Computed values

Calculations on BaAuZn2Si in I4mm with DFT-r2SCAN yield an enthalpy of formation of -0.45 eV/atom.

Calculations on triclinic Co2Zr2HfSc2 in P1, triclinic with PET-OMat-S (machine-learned potential) yield an enthalpy of formation of -0.24 eV/atom.

Calculations on a two-dimensional (2D) nanosheet of monoclinic CoTaTe2 in P21/c, monoclinic (1 layer thick) with BEEF-vdW (remark: doubtful: it includes the strain energy of another functional's geometry) yield an enthalpy of formation of -0.23 eV/atom.

Calculations on triclinic Zn3MgGe2Si2O12 in P1, triclinic with revTPSS (remark: doubtful: it includes the strain energy of another functional's geometry) yield an enthalpy of formation of -2.05 eV/atom.

Calculations on monoclinic Ru12RhPd in P2/m, monoclinic with SG4 yield an enthalpy of formation of 0.11 eV/atom.

Calculations on tetragonal Ga2ZrHf in I41md, tetragonal with DFT-PBEsol yield an enthalpy of formation of -0.63 eV/atom.

Calculations on tetragonal BiBa4Li4Sb3 in I4mm, tetragonal with DFT-PBEsol yield an enthalpy of formation of -0.95 eV/atom.

Calculations on MgPt5Zn4 in P4/mmm with DFT-r2SCAN yield an enthalpy of formation of -0.69 eV/atom.

Calculations on monoclinic Zr2Te3Se in Cm, monoclinic with DFT-r2SCAN yield an enthalpy of formation of -1.08 eV/atom.

Calculations on tetragonal BiSn5In2Ni4 in P-42m, tetragonal with DFT-PBEsol yield an enthalpy of formation of -0.17 eV/atom.

Calculations on CaPd4Sn2 in I4/mcm with DFT-HSE06 (remark: doubtful: it includes the strain energy of another functional's geometry) yield an enthalpy of formation of -0.82 eV/atom.

With r2SCAN+rVV10, we obtain for a two-dimensional (2D) nanosheet of trigonal HfSeTe in P-3m1, trigonal (1 layer thick) (remark: doubtful: it includes the strain energy of another functional's geometry) an enthalpy of formation of -1.18 eV/atom.